DFT results

With r²SCAN, from the optical spectrum, we obtain for trigonal Ac₄IrCSeI in No. 156 (wavelength: 633, thickness: 10) a plasma energy of the free electrons of 1.79 eV.
Calculations on tetragonal LaYB₄C₄ in No. 127 with r²SCAN, from the optical spectrum yield a plasma energy of the free electrons of 4.32 eV.
Calculations on Ta2Zn3Al14Ge in P21/m with r²SCAN, from the optical spectrum yield a plasma energy of the free electrons of 3.70 eV.
Calculations on cubic Sr₃LaGe₄O₁₂ in No. 229 with r²SCAN+rVV10, from the optical spectrum yield a plasma energy of the free electrons of 3.43 eV.
With r²SCAN, from the optical spectrum, we obtain for YSe2 in P4/nmm a plasma energy of the free electrons of 5.49 eV.
With r²SCAN, from the optical spectrum, we obtain for monoclinic Ca₃Sc₂S₅ in No. 12 a plasma energy of the free electrons of 3.23 eV.
With r²SCAN, from the optical spectrum, we obtain for tetragonal Cu₂In₉N₈ in No. 119 a plasma energy of the free electrons of 1.76 eV.
Calculations on orthorhombic W₆O₁₅N in No. 51 with r²SCAN, from the optical spectrum yield a plasma energy of the free electrons of 3.21 eV.